Formula & Space group & Theory & % change in a per 1% change in cell volume & Δc/c (%) per 1% ΔV/V \\
\hline
tetragonal La1 Mg1 Si2 & I4_1/amd & DFT (r2SCAN) & 0.36 & 0.27 \\